Calculated properties

substitutional iodine impurity on a host site 4.5 Å below the stepped (211) face of rhodium
functional: BEEF-vdW on rescaled rev-vdW-DF2 geometries
remark: the same calculation in rev-vdW-DF2 missed its lab check on pure metals
substitutional formation energy E_f (μ_I from gaseous HI minus 1/2 H2, μ_Rh from bulk solid Rh): 2.37 eV

the gas-phase dissociative ionization e⁻ + GeH2(OMe2) → GeH2 + Me2O⁺ + 2 e⁻
functional: ωB97M-V//ωB97X-D3(BJ)
remark: not checked against measurements
thermochemical threshold at 0 K: 10.42 eV

ordered Hf0.5Zr0.5O2 (#7), O_i–H_i pair, polar orthorhombic phase, Hf and Zr in alternate (001) planes, charge -3
functional: DFT (r2SCAN)
remark: such values missed their lab check
initial-state O 1s BE shift vs. pristine bulk (one atom, 2.9 Å from defect center): -0.71 eV
initial-state O 1s BE shift vs. pristine bulk (one atom, 3.2 Å from defect center): -0.61 eV
initial-state O 1s core-level binding-energy shift relative to the perfect crystal (single atom 3.5 Å from the defect center, lower value of the 2 inequivalent sites at that distance): -0.56 eV
O 1s BE shift vs. defect-free bulk in the initial-state approximation (single atom 3.5 Å from the defect centre, higher-valued of 2 environments at this distance): -0.20 eV
initial-state O 1s BE shift vs. pristine bulk (one atom, 3.7 Å from defect center): -0.36 eV
initial-state O 1s BE shift vs. pristine bulk (one atom, 3.9 Å from defect center): -0.38 eV

Pt(110) slab, initially bare, with Cl surface coverage of 1.1 atoms per square nanometre, 0.87 nm² cell
functional: r2SCAN+rVV10
remark: its electronic state is in doubt; r2SCAN+rVV10's magnetism here may be an artefact; this method missed its lab check on level shifts
Φ: 5.51 eV
work function change upon surface modification: 0.17 eV

gaseous YH(OEt)2, name: diethoxohydridoyttrium
functional: ωB97M-V//ωB97X-D3(BJ)
cation energy change on optimisation from the neutral molecule's geometry: -0.60 eV
E(anion, optimized) − E(anion, neutral geometry): -0.23 eV

In-Ga-Zn oxide (amorphous, 1:1:4 metal atomic ratio), O atom (bonded to 2 In and 2 Zn; 2.83 Å from the defect) at an O vacancy holding one H (charge +1; as H on metal; the missing O was bonded to 1 In and 3 Zn; nearest metals Zn at 1.9 Å, Zn at 1.9 Å, Zn at 1.9 Å, In at 2.4 Å and Zn at 3.4 Å)
functional: HSE06 on r2SCAN geometries
remark: such values missed their lab check; a learned potential made the glass
C_Q(¹⁷O): -3.65 MHz

rutile tin dioxide, B_Sn center
functional: G0W0 from r2SCAN + r2SCAN relaxation energies
remark: the host's gap may be too narrow; the carriers probably lie mostly on the host's atoms; not converged with the cell's size; not checked against measurements
ε(2+/3+) − Ev: 0.64 eV

m-ZrO2(-111) hydroxylated with 4.5 bridging OH nm⁻², reaction [C4H11O3P]* + Ru(tmm)(CO)3 → [C4H11O3P]Ru(tmm)(CO)2* + CO (Ru(tmm)(CO)3 = tricarbonyl(trimethylenemethane)ruthenium) at a full inhibitor layer of butylphosphonic acid (bound by BuPO3H2 + OH* → PC4H10O3* + H2O; 4.5 per nm²), 1.33 nm² cell, gas at 10 Pa
functional: transition-state theory on HSE06-D3(BJ)//r2SCAN+rVV10
remark: not checked against measurements; an unconfirmed saddle; the reference layer relaxed to a lower form; with estimated vibrations
activation energy for reaction out of the adsorbed state from the Arrhenius equation at 250 °C: 2.11 eV
log10 of the first-order rate constant for reaction of the adsorbed species, in s⁻¹, at 250 °C: -7.1
decadic logarithm of the reverse reaction rate constant, k in s⁻¹, at 250 °C: 10.2
log10 of the reactive uptake coefficient at 250 °C: -22.3

IrCl2⁻ + F dissociation channel of electron attachment to an isolated IrFCl2 molecule
functional: CCSD(T)//ωB97X-D3(BJ)
remark: not checked against measurements
thermochemical threshold at 0 K: 0.09 eV

titanium nitride (#225), in uniaxial strain normal to (111), lateral lattice held
functional: DFT (r2SCAN)
remark: past the first instability in r2SCAN
true stress at 33% elongation: 97.0 GPa
true stress at 36% elongation: 100.1 GPa
true stress at 39% elongation: 102.3 GPa
true stress at 42% elongation: 103.6 GPa
true stress at 45% elongation: 104.1 GPa
true stress at 48% elongation: 103.6 GPa

gas-phase ion-pair formation e⁻ + NMe3 → CH2NMe2⁺ + H⁻ + e⁻, parent molecule: trimethylamine
functional: ωB97M-V//ωB97X-D3(BJ)
remark: not checked against measurements
thermochemical threshold at 0 K: 8.61 eV

H-covered Si(001)-2×1, reaction Ge2H6(g) + H* → GeH3* + GeH4(g) (exchange with a surface group; the molecule's Ge atom gives one of its own H atoms to the leaving group, and takes the surface's) at a surface Si atom, 2.36 nm² cell
functional: transition-state theory on r2SCAN+rVV10
remark: not checked against measurements; a lower path may exist
log10 k_ads→TS (k in s⁻¹) at 800 °C: 5.2

beta-silicon nitride, Pb_Si center, in its lowest form at each charge
functional: DD-r2SCAN
remark: not checked against measurements
relaxation volume ΔV_rel of the -2 charge state, Fermi energy at the valence band edge: 11.7 Å^3
relaxation volume for q = -2, EF at the CBM: 7.2 Å^3
dΔE_f/dε for (001) in-plane biaxial strain (positive in tension), q = -2, εF = 0 at the VBM: -418 meV/%
lowest slope of formation energy vs. tensile strain among defect orientations, uniaxial stress along [100], charge -2, Fermi level at the valence band maximum: -295 meV/%
max. dE_f/dε over orientations (uniaxial stress ∥ [100], tensile ε > 0, q = -2, EF = E_VBM): 38 meV/%

B3 aluminum arsenide, N_As center, neutral
functional: hybrid DFT (HSE06)
onsite force constant Φii of the nitrogen atom along any direction: 11.6 eV/Å²

gaseous RhCp(NH3), name: ammine(cyclopentadienyl)rhodium
functional: ωB97M-V//ωB97X-D3(BJ)
2S+1 (ground state): 3

gaseous Hf(SiCl3)Cl3, name: trichloro(trichlorosilyl)hafnium
functional: ωB97M-V//ωB97X-D3(BJ)
Cl 3p weight in the hole orbital created by vertical ionization: 45 %
Hf 5d weight in the hole orbital created by vertical ionization: 19 %
Si 3p weight in the hole orbital created by vertical ionization: 16 %
Si 3s weight in the hole orbital created by vertical ionization: 7 %
Hf 6s weight in the hole orbital created by vertical ionization: 6 %
weight of the vertical-ionisation hole orbital outside the span of the occupied free-atom shells: 6 %